crystal, symmetry, case, method, remark, result
amorphous InGaZnO4 with 6.9 OH per nm², -, "reaction OH* + aniline → NHPh* + H2O, 1.16 nm² cell, gas at 10 Pa", transition-state theory on r2SCAN+rVV10, not checked against measurements; one patch of a glass that a learned potential made; other bonds change too; the slab has a lower form, "Arrhenius desorption energy E_des of the gaseous product, T = 250 °C 1.02 eV; log10 of the product desorption prefactor in s⁻¹ (250 °C) 17.2; log10 of the rate coefficient for desorption of the gaseous product in s⁻¹ at 250 °C 7.4"
non-crystalline SiO₂ with 4.1 surface OH groups per square nanometer, -, "reaction O-H* + Hf(OiPr)4 → O-Hf(OiPr)3* + iPrOH (Hf(OiPr)4 = tetraisopropoxohafnium) at a full inhibitor layer of (dimethylamino)trimethylsilane (bound by SiMe3(NMe2) + H* → SiC3H9* + C2H7N; 2.8 per nm²), 1.45 nm² cell", optB88-vdW//r2SCAN+rVV10, not checked against measurements; one patch of a glass that a learned potential made; the slab has a lower form, "apparent barrier (transition state vs. separated reactants) 0.15 eV; activation energy Ea referenced to the adsorbed state 1.33 eV; transition-state destabilization by the inhibitor (positive if raised), inhibited minus uninhibited surface at their respective best sites 1.75 eV; final-state energy with products adsorbed, relative to reactants at infinite separation 0.02 eV; ΔE, separated reactants → separated products 0.18 eV"
(010) 180° DW in polar Pca21-phase HfO₂, -, with the tetragonal pattern kept and the polar layers in register, LDA on r2SCAN+rVV10 geometries, not checked against measurements, "domain wall energy 442.8 mJ/m²; DW motion barrier, whole wall one step, O crossing the cation plane 558.8 mJ/m²"
alpha-Al2O3, R-3c, interstitial Pd, HSE06 hybrid DFT, -, "nearest-neighbour Pd–O distance, charge state +2 2.08 Å; nearest-neighbour Pd–O distance, charge state +1 2.07 Å; nearest-neighbour Pd–O distance, charge state 0 2.03 Å; nearest-neighbour Pd–O distance, charge state -2 2.18 Å"
beta-Si₃N₄, -, aluminum at an interstitial site, DD-RSH-CAM, a lower state may be missing; a charge may not be stable; the carriers may be the host's own; this method missed its lab check, (3-/4-) CTL above the VBM 6.13 eV; (3-/4-) CTL below the CBM 0.75 eV
the reaction CH3C(O)CHCHCHC* → CH3C(O)CHCCHC* + H* on Ru(0001), -, -, optB88-vdW//rev-vdW-DF2, not checked against measurements, ΔrE for separately adsorbed species -0.18 eV
reaction MoCpN(CO)2* → MoN(CO)2* + (Cp)* on Mo(110), -, -, harmonic transition-state theory on rev-vdW-DF2, "this method missed its lab check on barriers; only an estimate, as no saddle converged", "log10 k_fwd (s⁻¹) at 200 °C -10.0; log10 k_fwd (s⁻¹) at 300 °C -5.9; log10 k_fwd (s⁻¹) at 400 °C -3.0; log10 kb (s⁻¹ per site, unit coverages) at 300 °C -1.4"
H interstitial in a stack of amorphous HfO₂ between two TiN(001) electrodes with 5.2 more O per nm², -, "6.1 Å from the electrode's outer plane at interface 1, in the amorphous HfO2, 8.6×10¹³ per cm²", HSE06 hybrid DFT, one site in one model; the charge is unsure, defect charge state with EF aligned to the electrode Fermi level 1 e
Si(001) surface covered with Si₄O₅N₂, -, "Si dangling bond (backed by three Si, a model of the Pb1 centre) with P in place of the Si near the interface, 1.1 Å into the Si from interface 2", TASK, one site in one model; one charge is only metastable; the same calculation in HSE06 missed its lab check, energy of the +2/+1 charge transition level above the valence-band maximum of silicon -0.69 eV; energy of the +2/0 charge transition level above the valence-band maximum of silicon -1.15 eV; energy of the +1/0 charge transition level above the valence-band maximum of silicon -1.60 eV
reaction Ti(CH3)2Cp2(g) + 2/3 Si3H8(g) → TiSi2(s) + 12/5 CpH(g) + 52/15 H2(g), -, -, ωB97M-V with measured sublimation enthalpies and rev-vdW-DF2's formation energy of the solid, this method missed its lab check, ΔrH(298 K) 0.13 eV
"Si(100)-(2×1), with one NH2 and one H on each dimer, and every NH2 on the same side of the row", -, "Si atom (in C3H9Si; bonded to 3 C, and to N of the surface) of the adsorbed product of the step N-H* + SiMe3(NMe2) → N-SiMe3* + HNMe2, coverage 0.85 per nm²", HSE06 ΔSCF on r2SCAN+rVV10 geometries, not checked against measurements; the product may have lower forms, Si 2p3/2 core-level shift relative to Si bonded to N and 3 C in gas-phase SiMe3(NMe2) -1.06 eV
ZrO₂ in non-crystalline form, -, "reaction Zr-O + NH3 → Zr-NH2 + H-O of one molecule with one Zr-O bond, lowest found in a search over such bonds", rev-vdW-DF2 on r2SCAN+rVV10 geometries, "barely checked against measurements; a learned potential made the glass; probably about 0.2 eV too low, to judge by coupled cluster on molecules; the search is unsure in glasses with a metal; the molecule may have easier ways to react; the attacked bond doesn't fully break", E(TS) − E(free molecule) − E(empty glass) 0.37 eV
Pt, Fm-3m, "freestanding 1.8 nm (110) film, 13 atomic layers, 300 K, current along [1-10], by projection on atomic spheres", DFT (PBEsol), -, layer-resolved ballistic conductance fraction (layer 1 from the top) 8.7 %; layer-resolved ballistic conductance fraction (layer 2 from the top) 8.1 %; layer-resolved ballistic conductance fraction (layer 3 from the top) 7.0 %; layer-resolved ballistic conductance fraction (layer 4 from the top) 7.4 %; layer-resolved ballistic conductance fraction (layer 5 from the top) 7.0 %; layer-resolved ballistic conductance fraction (layer 6 from the top) 7.8 %
amorphous carbon-doped silicon oxide (SiCOH) with a methyl/Si molar ratio of one third (represented by Si₃₀C₁₀O₅₅H₃₀), -, "reaction Si-CH3 + H2O → Si-OH + CH4 of one molecule with one Si-CH3 bond, at one 1.83 Å bond picked as typical, with the attacked Si bonded to O at 1.61, O at 1.62, O at 1.64 and C at 1.83 Å, and the leaving C to 3 H and 1 Si at angles of 110°, 111° and 112° to the bond, in the product", r2SCAN+rVV10, the glass is a bond-switching model, Bader charge on the attacked Si atom 3.26 e; Bader charge on the O atom of the molecule -1.45 e